DFT results

- tetragonal intermetallic ZrRhAu (I4mm, no. 107), copper substitutional on rhodium ($\mathrm{Cu_{Rh}}$), 1 in every 9 substituted: HSE (remark: doubtful: it includes the strain energy of another functional's geometry) substitution energy 0.5 eV
- TiAu8 (I4/mmm), Pt substituting for Au (next to 11 Au and 1 Ti), 1 in 24: r²SCAN substitution energy -0.3 eV
- rhombohedral intermetallic La$_2$MnIr$_3$ (R-3m, no. 166), ruthenium substitutional on iridium ($\mathrm{Ru_{Ir}}$), 1 in every 12 substituted: GGA-PBEsol substitution energy 1.0 eV
- monoclinic ordered Zr$_{0.5}$Ti$_{0.5}$Se$_2$ (P2/m, no. 10), rhodium substitutional on zirconium ($\mathrm{Rh_{Zr}}$), 1 in every 4 substituted: r2SCAN+D3(BJ) substitution energy 3.6 eV
- cubic Ba$_2$O$_6$SeSr (Fm-3m, no. 225), arsenic substitutional on oxygen ($\mathrm{As_{O}}$), 1 in every 24 substituted: GGA-PBEsol substitution energy 6.9 eV
- monoclinic BiSb$_3$Se$_4$Te$_2$ (Cm, no. 8), chlorine substitutional on selenium ($\mathrm{Cl_{Se}}$) (site 2 of 4), 1 in every 12 substituted: HSE06+D3(BJ) (remark: doubtful: it includes the strain energy of another functional's geometry) substitution energy 0.1 eV
- Rb2ZnAsH (P21/m), Al substituting for Zn, 1 in 6: r²SCAN substitution energy 0.5 eV
- LiNbO3-type ZnGeO3 (R3c), Rh substituting for Ge, 1 in 8: HSE substitution energy 3.2 eV
- tetragonal silver indium sulfide, titanium substitutional on silver ($\mathrm{Ti_{Ag}}$), 1 in every 8 substituted: GGA-PBEsol substitution energy -0.3 eV
- orthorhombic ordered Sc$_{0.75}$In$_{0.25}$N (Cmmm, no. 65), titanium substitutional on scandium ($\mathrm{Ti_{Sc}}$) (site 3 of 3), 1 in every 12 substituted: HSE (remark: doubtful: it includes the strain energy of another functional's geometry) substitution energy 1.2 eV
- tetragonal As$_2$LaO$_8$Sr (I-4, no. 82), tin substitutional on arsenic ($\mathrm{Sn_{As}}$) (site 1 of 2), 1 in every 4 substituted: OFR2 (remark: doubtful: it includes the strain energy of another functional's geometry) substitution energy 2.0 eV
- Zr2PtGa2 (P4/mbm), Nb substituting for Zr, 1 in 12: optB88-vdW (remark: doubtful: it includes the strain energy of another functional's geometry) substitution energy 1.1 eV